DFT results

compound & system & method & remark & result \\
\hline
gas-phase oxidative addition Ir(MeCp) + CH3OH → IrH(CH3O)(MeCp) & - & r2SCAN-D4//ωB97X-D3(BJ) & the same calculation in ωB97M-V missed its lab check on activation energies; strong spin-orbit coupling is left out & activation enthalpy at 298 K (from separated reactants, singlet path) -85.1 kJ/mol \\
the gas-phase reaction GeH3Ph → GeH2 + C6H6 & - & ωB97M-V//PBE0-D3(BJ) & not checked against measurements & activation enthalpy at 298 K (one step) 239.4 kJ/mol; Gibbs energy of activation at 298 K and 1 bar (one step) 241 kJ/mol; Gibbs energy of activation at 500 K and 1 bar (one step) 242 kJ/mol; Gibbs energy of activation at 700 K and 1 bar (one step) 242 kJ/mol \\
gas-phase reaction BMe2(NEtMe) → BHMe2 + MeN=CHMe & - & CCSD(T)//PBE0-D3(BJ) & not checked against measurements & activation enthalpy at 298 K (one step) 231.9 kJ/mol \\
gas-phase reaction Cu(thd)2 + HF → CuF(thd) + Hthd & thd: 2,2,6,6-tetramethyl-3,5-heptanedionato & ωB97M(2)//ωB97M-V & not checked against measurements; the saddle lies below the separated products; the barrier from the reactants' complex may be much higher & activation enthalpy at 298 K (one step, from separated reactants) 16.4 kJ/mol \\
gas-phase reaction Al(iPr-amd)Cl2 → Al(CH3)Cl2 + CH3CH(CH3)NCNCH(CH3)CH3 & iPr-amd: N,N'-diisopropylacetamidinate & r2SCAN+rVV10//PBE0-D3(BJ) & the same calculation in ωB97M-V missed its lab check on main-group barriers; the saddle lies below the separated products; a bond opens before this saddle, over an unknown barrier & activation enthalpy at 298 K (one step) 233.7 kJ/mol \\
the gas-phase reaction B(NEt2)3 + HF → BF(NEt2)2 + HNEt2 & - & ωB97M(2)//PBE0-D3(BJ) & not checked against measurements; the barrier from the reactants' complex may be much higher & activation enthalpy at 298 K (one step, from separated reactants) 39.8 kJ/mol \\
exchange reaction ZnCl2(g) + Si2H6(g) → ZnHCl(g) + SiH3SiH2Cl(g) & - & r2SCAN-D4//ωB97X-D3(BJ) & not checked against measurements & activation enthalpy at 298 K (from separated reactants, singlet path) 79.9 kJ/mol \\
the gas-phase reaction Si5H12 + NH3 → Si(SiH3)3(NH2) + SiH4 & - & ωB97M(2)//PBE0-D3(BJ) & not checked against measurements; the barrier from the reactants' complex may be much higher & activation enthalpy at 298 K (one step, from separated reactants) 172.1 kJ/mol \\
gas-phase abstraction Ru(PhEt)(chd) + CH3 → Ru(cyclo[C(CH2CH2)CHCHCHCHCH])(chd) + CH4 & PhEt: ethylbenzene, chd: 1,3-cyclohexadiene & PW6B95-D3(BJ)//ωB97X-D3(BJ) & the same calculation in ωB97M-V missed its lab check on activation energies & activation enthalpy at 298 K (from separated reactants, doublet path) 44.6 kJ/mol \\
gas-phase reaction V(OiPr)4 + NH3 → V(NH2)(OiPr)3 + iPrOH & - & ωB97M-V//PBE0-D3(BJ) & not checked against measurements; the barrier from the reactants' complex may be much higher & activation enthalpy at 298 K (one step, from separated reactants) 65.1 kJ/mol; Gibbs energy of activation at 298 K and 1 bar (one step, from separated reactants) 115 kJ/mol; Gibbs energy of activation at 500 K and 1 bar (one step, from separated reactants) 149 kJ/mol; Gibbs energy of activation at 700 K and 1 bar (one step, from separated reactants) 181 kJ/mol \\
gas-phase reaction BMe2(NHiPr) → BHMe2 + HN=CMe2 & - & PBE0-D3(BJ) & not checked against measurements; the saddle lies below the separated products & activation enthalpy at 298 K (one step) 214.2 kJ/mol; activation entropy at 298 K and 1 bar (one step) -9 J/(mol K) \\
gas-phase reaction Zr(NEt2)4 + NH3 → Zr(NH2)(NEt2)3 + HNEt2 & - & PBE0-D3(BJ) & not checked against measurements; the barrier from the reactants' complex may be much higher & activation enthalpy at 298 K (one step, from separated reactants) 15.6 kJ/mol; activation entropy at 298 K and 1 bar (one step, from separated reactants) -179 J/(mol K) \\
gas-phase reaction GaH2Et → GaH + C2H6 & - & PBE0-D3(BJ) & not checked against measurements & activation enthalpy at 298 K (one step) 217.1 kJ/mol; activation entropy at 298 K and 1 bar (one step) -10 J/(mol K) \\
gas-phase reaction Cu(dmap)2 + H → Cu(CH3N(CH3)CHCH(CH3)O)(dmap) + H2 & dmap: 1-dimethylamino-2-propoxide & ωB97M-V//ωB97X-D3(BJ) & this method missed its lab check on activation energies & activation enthalpy at 298 K (from separated reactants, singlet path) 27.9 kJ/mol \\
gas-phase silyl group transfer between CuCl and SiH2Cl2 producing Cu(SiHCl2) and HCl & - & PBE0-D3(BJ)//ωB97X-D3(BJ) & not checked against measurements & activation enthalpy at 298 K (from separated reactants, singlet path) 66.9 kJ/mol \\
gas-phase reaction SnH3F → SnH2 + HF & - & PBE0-D3(BJ) & not checked against measurements & activation enthalpy at 298 K (one step) 202.1 kJ/mol; activation entropy at 298 K and 1 bar (one step) 12 J/(mol K) \\